In2GaAlO6 (P-6m2), neutral O vacancy (next to 1 Al), 30-atom cell by HSE06@PBE → theoretical widest gap near the Fermi level 1.710 eV, theoretical gap between filled and empty levels 1.019 eV
yttrium orthoaluminate (YAlO3) (Pnma), (100) facet, d_slab = 5.3 Å by PBEsol → electron affinity 2.52 eV
rock-salt hafnium nitride by LDA → formation energy -2.19 eV/atom; vs lab value: formation enthalpy -88.2 kcal/mol (B1, 298 K)
RuIr (P4/mmm), (110) surface, 3.8 Å film by PBEsol → density of states within about 0.2 eV of the Fermi level 1.851 states/eV per atom
Zr5AgSb3 (P6_3/mcm) by MS2 → density of states within about 0.4 eV of the Fermi level 0.627 states/eV per atom
BaSr4 (R-3m), neutral strontium vacancy defect (next to 3 Ba and 9 Sr), 35-atom supercell by LAK → density of states within about 0.4 eV of the Fermi level 1.209 states/eV per atom
magnesium sulfide (MgS) (P6_3mc), (10-10) facet, d_slab = 7.0 Å by HSE06@PBE → ionization energy 7.38 eV
Sn2Si4C5Ge (P3m1) by LDA → density of states within about 0.4 eV of the Fermi level 0.114 states/eV per atom